At the PET-MAD-S 1.6 (machine-learned potential) level, In6AlP7 (space group R3m) shows a heat of formation of -0.4 eV per atom. At the LDA level, TiWPtCu (space group P4mm) (remark: doubtful: it includes the strain energy of another functional's geometry) shows a heat of formation of -0.2 eV per atom. At the LDA level, Ir₂NiSi₆ (space group Immm) (remark: doubtful: it includes the strain energy of another functional's geometry) shows a heat of formation of -0.5 eV per atom. According to GGA-PBE, ordered PbSi₁.₅Ge₁.₅C (space group R3m) has a heat of formation of 0.5 eV per atom. At the SevenNet-l3i5+D3(BJ) (machine-learned potential) level, ordered K₀.₅Li₀.₅TaO₃ (space group R3) shows a heat of formation of -2.7 eV per atom. At the LDA level, Ga5AlN6 (space group Cm) (remark: doubtful: it includes the strain energy of another functional's geometry) shows a heat of formation of -0.9 eV per atom. At the GGA-PBE level, ZrV₃Si₂Ge₂ (space group Pm) (remark: doubtful: it includes the strain energy of another functional's geometry) shows a heat of formation of -0.3 eV per atom. According to PET-OMat-S (machine-learned potential), MnCoNi₂ (space group Pmm2) has a heat of formation of -0.1 eV per atom. According to MACE-MPA-0 (machine-learned potential), ordered TiVSi₁.₅Ge₀.₅ (space group Pm) has a heat of formation of -0.5 eV per atom. According to LDA, TaSbO5 (space group I4mm) has a heat of formation of -2.2 eV per atom. According to PET-OMAD-S (machine-learned potential), ZnGa₂ (space group Fm3̄m) has a heat of formation of 0.0 eV per atom. At the GGA-PBE level, ordered LiZnAs₀.₂₅P₀.₇₅ (space group P4̄3m) shows a heat of formation of -0.6 eV per atom. According to GGA-PBE, Co7Zn6Ge2 (space group Fd-3m) has a heat of formation of 0.0 eV per atom. At the SevenNet-l3i5 (machine-learned potential) level, CeLaTa₂Se₂ (space group P4mm) shows a heat of formation of -0.6 eV per atom. At the r²SCAN level, Ta3NbS10 (space group Pmm2) shows a heat of formation of -0.8 eV per atom. According to GGA-PBEsol, CaLaCo₂O₆ (space group Fm3̄m) has a heat of formation of -2.1 eV per atom.